DFT results

Crystal  Space group  Case  Functional  Result
ThGeO4  I41/a  +0.75% biaxial strain in the (001) plane  GGA-PBEsol  electron effective mass m* 0.56 m0
WMoN2  P3m1  -2% biaxial strain in the (0001) plane  GGA-PBE  cell parameter a 2.804 angstrom; c lattice constant 11.65 angstrom; ρ_calc 12.89 g cm⁻³; ⟨d_NN⟩ 2.151 angstrom; minimum first-shell distance around N 2.125 angstrom; d_max from N to its first coordination shell 2.243 angstrom
orthorhombic FeCoB2 (iron cobalt boride)  Amm2, #38  +2% uniaxial strain along [100]  GGA-PBE  d_max from B to its first coordination shell 1.858 angstrom; avg. transverse strain ε_T -0.796 %
cubic HfOS  P2_13, #198  -  LDA  calculated lowest direct band-gap energy E_dir 3.355 eV